Calculated properties

Calculations on an ordered monolayer of the alkyne C6H10 (R-C≡CH → RCC* + ½ H2, R = butyl) on Ag(111) (clean surface) (5.56 molecules per nm², 2 per cell) with rev-vdW-DF2 (remark: this kind of calculation missed its lab check; such changes were mostly too negative) yield a ΔΦ of -1.76 eV.

With transition-state theory on ωB97M-V//r²SCAN+rVV10, we obtain for the reaction O-VO(OiPr)2* + H → O-VO(OiPr)* + iPrOH (ligand's removal by a hydrogen atom; following O-H* + VO(OiPr)3 → O-VO(OiPr)2* + iPrOH; the grafted V is bonded to one O of the surface) on α-cristobalite SiO2(101) with 4.9 single silanols per nm² (1.63 nm² cell) (remark: not checked against measurements) a log₁₀ of the rate of crossing the barrier from the gas, per free site, in s⁻¹, at p = 1 Torr and T = 100 °C of -0.5, a log₁₀ of the rate of crossing the barrier from the gas, per free site, in s⁻¹, at p = 1 Torr and T = 200 °C of 0.7, a log₁₀ of the rate of crossing the barrier from the gas, per free site, in s⁻¹, at p = 1 Torr and T = 300 °C of 1.5 and a log₁₀ of the rate of crossing the barrier from the gas, per free site, in s⁻¹, at p = 1 Torr and T = 400 °C of 2.1.

With RPBE//rev-vdW-DF2, we obtain for cyclic CH₂CH₂CH₂CH₂CH₂CH₂CHCH adsorbed on the Rh(100) surface (remark: the same calculation in rev-vdW-DF2 missed its lab check) an adsorption energy E_ads (negative = bound) of -0.37 eV and an energy of formation from CH₄(g) and H₂(g) of 7.70 eV.

Calculations on inward diffusion of F at the Si/Ti-terminated Ti5Si3(0001) surface (2.1 F atoms/nm², from its most stable site on the surface to that up to 2.15 Å deep) with r²SCAN+rVV10 on rescaled rev-vdW-DF2 geometries (remark: not checked against measurements; the slab may have a lower magnetic state; not fully relaxed) yield an overall electronic energy barrier (w/o ZPVE) of 2.01 eV.

Calculations on an O atom (bonded to 2 In and 2 Zn; to 3 In and 1 Zn without the defect; 3.22 Å from the defect) at interstitial H (charge -1; as a hydroxyl; nearest metals Zn at 2.3 Å, Zn at 2.4 Å, Zn at 2.5 Å, In at 2.9 Å and Zn at 2.9 Å) in amorphous 5:1:6 indium-gallium-zinc oxide with r2SCAN (remark: such values missed their lab check; a learned potential made the glass; it may ionize in a larger cell; metals trap two of the electrons, and in HSE06 such forms are almost never as stable as charge +1; includes a lasting rearrangement of the glass) yield a ¹⁷O QCC (C_Q) of -2.51 MHz and an EFG tensor asymmetry of 0.41.

With HSE06, we obtain for the Ir_{La} defect in hexagonal La₂O₃ in #164 a full width at half maximum of the emission band at room temperature for hole capture at charge -1 of 0.66 eV.

Calculations on one impact of a neutral 25 eV Ar atom on AlN(0001) surface with NH₂ on 75 % of the outermost Al atoms and NH₃ on the remaining 25 % (incident along the normal, on a line that passes 0.88 Å from H 0.5 Å above the top and 0.77 Å from H 0.3 Å above the top, slab at 0 K, at the moment of the greatest force on the projectile) with r2SCAN (remark: not checked against measurements; one trajectory, not a mean) yield a potential energy referenced to the undisturbed surface and a distant projectile of 9.20 eV.

Calculations on the reaction Si-Si + HCl → Si-Cl + H-Si of one molecule with one Si-Si bond in glassy SiO_x at x = 1.75 (Si₄₀O₇₀ structural model) (at one 2.35 Å bond picked for a low transition state, with the attacked Si bonded to 3 O and 1 Si, and the leaving Si to 3 O and 1 Si at angles of 102°, 103° and 132° to the bond, at the transition state) with r²SCAN+rVV10 (remark: the glass is a bond-switching model; the highest of 2 saddles) yield a net atomic charge on the attacked Si (Bader) of 2.98 e, a Bader effective charge of the departing Si atom of 3.10 e, an atoms-in-molecules (AIM) net charge of the molecule's chlorine of -0.60 e and a Bader charge q(H) of the transferred atom of -0.65 e.